compound  space group  case  theory  result
Sr₂Bi₃  Pnna  neutral oxygen in an interstitial position (Oᵢ), supercell of 40 atoms  DFT-HSE06  density of states within about 0.4 eV of the Fermi level 0.257 states/eV per atom
MgLaCuGa  F4̄3m  lead atom occupying a magnesium lattice site (Pb_Mg), 1 out of 8  GAM  density of states within about 0.4 eV of the Fermi level 0.504 states/eV per atom
TaMn₂Si  Fm3̄m  -  DFT-PBEsol  density of states within about 0.4 eV of the Fermi level 0.849 states/eV per atom; spin polarisation near the Fermi level -41.64 %; largest spin moment on one atom 0.530 μB
B2 TiRu  Pm-3m  -  vdW-DF3-opt1  density of states within about 0.4 eV of the Fermi level 0.313 states/eV per atom